DFT results

| compound | system | method | remark | impurity segregation energy at the most favourable site with respect to a substitutional lattice site in bulk RhAl (negative = exothermic) [eV] |
|---|---|---|---|---|
| RhAl (CsCl prototype), Σ3 (112)[1$\bar{1}$0] symmetric tilt grain boundary, Co on Al site | one solute atom per 0.87 nm² | r²SCAN | not checked against measurements | -0.22 |